Crystal & System & Method & Remark & Result \\
\hline
bare NiAl(110) & surface Ni atom (bonded to 6 Al and 3 Ni, and to N of the adsorbate; 0.1 Å below the adsorbate-free surface's top heavy atom) beside intact adsorbed N2O, coverage 1.08 per nm² & PBEsol ΔSCF on r2SCAN+rVV10 geometries & its lab check passed, but had no case like this; at best metastable, as a reacted form is lower & core-level Ni 2p3/2 binding energy (from the Fermi level, calibrated to one measured line) 852.63 eV; core-level Ni 2p3/2 binding-energy shift (relative to the substrate's own line) -0.24 eV \\
clean NiSi(010) slab (Miller indices referred to the Pnma cell with b shortest) & surface Ni atom (bonded to H and 4 Si; 0.1 Å above the adsorbate-free surface's top heavy atom) beside intact adsorbed SiH3Cl, adsorbed at a surface density of 0.89 × 10¹⁴ per cm² & r2SCAN ΔSCF on r2SCAN+rVV10 geometries & its lab check passed, but had no case like this; the thin slab distorts; the surface is metastable, as it has a lower form; partly dissociated, with a bond stretched by over 18%; its calibration, in a metal, may not carry over; at best metastable, as a reacted form is lower & core-level Ni 2p3/2 binding energy (from the Fermi level, calibrated to one measured line) 852.92 eV \\